Q: What does MS-B86bl give for HfSnS2Te2 in P3m1, #156?
A: The density of electronic states g(E) within roughly 0.2 eV on either side of the Fermi level is 0.216 states/eV per atom.